First-principles data

glaserite-type Rb₃NaRu₂O₈, neutral oxygen-site vacancy (2-fold site), 42-atom cell, from the pure elements; DFT (PBEsol); formation energy 2.22 eV
SrCo₂GeN in Cmcm, #63; PET-OMat-S (machine-learned potential); bulk modulus 114 GPa
PtAu₃(112̄0) surface in P6̄m2, #187, 7.0 Å film; DFT-LDA; work function 5.36 eV
Mg₃Cd₃Zn₂Se₈ in P4̄, #81, antimony-on-cadmium substitution (site 2 of 2), 1 in 6; r²SCAN+rVV10 (remark: doubtful: the moment doesn't fit the electron count, so bands are partly filled on this k-mesh); theoretical widest gap near the Fermi level 0.292 eV; theoretical gap between filled and empty levels 0.000 eV